Simulation summary

## HfZrO₄ (hafnium zirconate) (No. 7), fluorine atom occupying an oxygen lattice site, at an O site coordinated by 1 Hf and 2 Zr (mean distance 2.11 Å), magnetic moment 0 μB in charge state +1 and 1 μB in charge state 0, metastable configuration in charge state +1
r2SCAN results
remark: such values missed their lab check
relaxation energy (charge +1, from the geometry of charge 0): 0.75 eV
Huang Rhys factor (charge +1, from the geometry of charge 0): 15
effective phonon energy (charge +1, along the +1/0 configuration coordinate): 40 meV
effective phonon energy (charge 0, along the +1/0 configuration coordinate): 26 meV